| compound | symmetry | method | average distance from the Sb site to its 5 nearest neighbors [angstrom] |
|---|---|---|---|
| BaSrPd4Sb4 | C2/m | PBE | 2.774 |